Task: estimate the LAK on r²SCAN geometries result for a Zn atom (bonded to 4 O; 3.62 Å from the defect) at an O vacancy (charge +2; the missing O was bonded to 4 Zn; nearest metals Zn at 1.9 Å, Zn at 2.1 Å, Zn at 2.4 Å, Zn at 3.0 Å and Zn at 3.3 Å) in amorphous Ga-Zn oxide (Ga:Zn = 1:2) (remark: such values missed their lab check; a learned potential made the glass).
Answer: quadrupole coupling C_Q of ⁶⁷Zn 16.6 MHz